Calculated properties

1. Zr3Nb5Se [Cmcm]: r²SCAN crystallographic density Dx 7.77 g/cm^3, E_hull (compound itself excluded from the hull) 94 meV atom⁻¹, cohesive energy 6.01 eV atom⁻¹, DOS at the Fermi level 0.89 per eV per atom
2. PdGaO2 [R-3m]: GGA-PBE magnetization M 0.00 μB per atom
3. RuAsP [P2/m]: r²SCAN mean effective mass m* of the heavier charge carrier 0.72 m₀
4. sulvanite-type Cu3TaSe4 [P-43m], temperature: 600, doping: 20: a relaxation time of 10 fs in r2SCAN with spin-orbit coupling (S²σ)_max for electron doping (CRTA, τ = 10 fs, T = 600 K) 30.8 μW/(cm K²), power factor S²σ at optimal hole doping at 600 K for a relaxation time of 10 fs 36.4 μW/(cm K²)
5. SrZnGeO4 [I-4]: HSE cell volume per atom 14.6 Å3/atom
6. NaInSnTe4 [I-4]: r2SCAN+rVV10 cell volume per atom 37.4 Å3/atom
7. AgAlSiTe4 [I-4]: r2SCAN+rVV10 computed band gap 1.37 eV
8. Ta2Ga6SnC [R-3m], wavelength: 532, thickness: 10: PBEsol, for the best-conducting or the mean polarisation lowest plasmon energy (best-conducting or mean polarization) 15.77 eV